Calculations on the cubic TiRuRhZn(110) surface (space group F-43m) (8.5 Å film) with r2SCAN+SOC yield an E_vac − EF of 4.5 eV.

With GGA-PBEsol, we obtain for the trigonal PbSn2S3(11-20) surface (space group P-3m1) (6.1 Å film) an E_vac − EF of 4.1 eV.

With HSE, we obtain for the rhombohedral La6RhCo(11-20) surface (space group R-3) (10.1 Å film) an E_vac − EF of 2.5 eV.

Calculations on the monoclinic NiAuSn4(001) surface (space group P2_1/c) (9.9 Å film) with r²SCAN yield an E_vac − EF of 4.4 eV.

Calculations on the tetragonal Rh3NiGa2(110) surface (space group P4/mmm) (4.2 Å film) with GGA-PBEsol yield an E_vac − EF of 4.9 eV.

With GGA-PBEsol, we obtain for the (100) surface of orthorhombic potassium trifluoroargentate(II) (KAgF3) (space group Pnma) (12.3 Å film) an E_vac − EF of 6.1 eV.

Calculations on the monoclinic V9W(010) surface (space group P2_1/m) (4.2 Å film) with GGA-PBEsol yield an E_vac − EF of 4.7 eV.

With GGA-PBEsol, we obtain for the trigonal SrLaZn2Si2(11-20) surface (space group P-3m1) (8.4 Å film) an E_vac − EF of 3.4 eV.

Calculations on the cubic HfRuFeGa(110) surface (space group F-43m) (8.6 Å film) with SOGGA yield an E_vac − EF of 4.4 eV.

With optPBE-vdW, we obtain for the tetragonal Ni8Al(001) surface (space group I4/mmm) (3.5 Å film) an E_vac − EF of 5.1 eV.

Calculations on the monoclinic CuIn3(010) surface (space group P2_1/m) (11.8 Å film) with HSEsol yield an E_vac − EF of 4.1 eV.

With LDA, we obtain for the (100) surface of Sc2ZrIn (space group I4/mmm) (6.6 Å film) an E_vac − EF of 3.6 eV.

Calculations on the tetragonal SrCaAg(100) surface (space group I4mm) (9.5 Å film) with HSE yield an E_vac − EF of 3.0 eV.

With LDA, we obtain for the (11-20) surface of AgRu (space group R-3m) (8.1 Å film) an E_vac − EF of 4.5 eV.

With AM05, we obtain for a (001) film of NbNi2 (about 11 Å thick (on the ordered crystal's own axes), with W for the outermost Nb) an E_vac − EF of 4.8 eV.

With GGA-PBEsol, we obtain for the (100) surface of V8W (space group I4/mmm) (8.9 Å film) an E_vac − EF of 3.9 eV.

With AM05, we obtain for the tetragonal TiNiGe2(101) surface (space group P4/nmm) (10.1 Å film) an E_vac − EF of 4.5 eV.

With LDA, we obtain for the tetragonal Hf5CuZn4(110) surface (space group P4/mmm) (9.2 Å film) an E_vac − EF of 3.9 eV.

Calculations on the orthorhombic Zn2ZrGe2(001) surface (space group Cmcm) (9.5 Å film) with GGA-PBEsol yield an E_vac − EF of 4.5 eV.

With r²SCAN, we obtain for the rhombohedral Y2PtTe(10-10) surface (space group R-3m) (10.6 Å film) an E_vac − EF of 3.4 eV.

With rVV10, we obtain for a 2D sheet of monoclinic TaSnS4 (space group P2_1/m) (1 layer) (remark: doubtful) an E_vac − EF of 5.7 eV.

With GGA-PBEsol, we obtain for the (101) surface of U3Si (space group I4/mcm) (7.3 Å film) an E_vac − EF of 3.4 eV.

With GGA-PBEsol, we obtain for a film, in (100) orientation, of YZnSn2 (about 9 Å thick, with Ge for the outermost Sn) an E_vac − EF of 3.9 eV.

With HISS, we obtain for the orthorhombic Au2Al(010) surface (space group Cmc2_1) (17.7 Å film) an E_vac − EF of 4.8 eV.